First-principles data

Q: What does BEEF-vdW on rescaled rev-vdW-DF2 geometries give for substitutional S at a site 2.2 Å below the Ti(0001) surface (remark: the same calculation in rev-vdW-DF2 missed its lab check on pure metals; magnetic, but relaxed without spin; a whole plane shifted sideways, so it may depend on the slab's size)?
A: The substitution energy (S taken from gaseous H2S minus H2, Ti returned to solid Ti) is -1.40 eV and the segregation energy (from the like site 4.5 Å deep, negative if this site is favored) is -0.34 eV.

Q: What does r2SCAN+rVV10 on rescaled rev-vdW-DF2 geometries give for Sc in place of one Si atom 1.9 Å below the Si-terminated TaSi2(10-12) surface (remark: the same calculation in rev-vdW-DF2 missed its lab check on pure metals)?
A: The substitution energy (Sc taken from solid Sc, Si returned to solid Si) is 1.76 eV and the segregation energy (from the like site 4.2 Å deep, negative if this site is favored) is 0.36 eV.

Q: What does DFT-r2SCAN give for substitutional beryllium on an zirconium site in a-Ru₅₀Zr₅₀ (averaged over sites) (remark: not checked against measurements; a learned potential made the glass; only 1 site gave a value)?
A: The substitution energy (against bulk Be and bulk Zr) is 1.79 eV.

Task: estimate the r2SCAN+rVV10 on rescaled rev-vdW-DF2 geometries result for substitutional Rh at a site 4.2 Å below the Ru(0001) surface (remark: the same calculation in rev-vdW-DF2 missed its lab check on pure metals).
Answer: substitution energy (Rh taken from solid Rh, Ru returned to solid Ru) -0.05 eV

Q: What does PBEsol on r2SCAN geometries give for substitutional germanium on an titanium site in a-Ti₃₅Al₁₅N₅₀ (averaged over sites) (remark: not checked against measurements; a learned potential made the glass)?
A: The substitution energy (against bulk Ge and bulk Ti) is 3.65 eV.

Task: estimate the BEEF-vdW on rescaled rev-vdW-DF2 geometries result for Sb in place of one Si atom in the top plane of the Ni/Si-terminated NiSi(010) surface (axes b < a < c) (remark: the same calculation in rev-vdW-DF2 missed its lab check on pure metals).
Answer: substitution energy (Sb taken from gaseous SbH3 minus 3/2 H2, Si returned to solid Si) -1.99 eV and segregation energy (from the like site 5.0 Å deep, negative if this site is favored) -2.20 eV

Q: What does BEEF-vdW on rescaled rev-vdW-DF2 geometries give for substitutional Pd at the Ti site 2.8 Å below the Si/Ti-terminated C54-TiSi₂(131) surface (crystal axes a, b, c in order of increasing length) (remark: the same calculation in rev-vdW-DF2 missed its lab check on pure metals)?
A: The substitution energy (Pd taken from solid Pd, Ti returned to solid Ti) is 1.55 eV and the segregation energy (from the like site 4.6 Å deep, negative if this site is favored) is 0.27 eV.

Task: estimate the RPBE on rescaled rev-vdW-DF2 geometries result for one Sc atom filling a single Rh vacancy 2.3 Å beneath the Al/Rh-terminated (110) facet of RhAl (remark: the same calculation in rev-vdW-DF2 missed its lab check on pure metals).
Answer: substitution energy (Sc taken from solid Sc, Rh returned to solid Rh) 1.41 eV and segregation energy (from the like site 4.3 Å deep, negative if this site is favored) -0.89 eV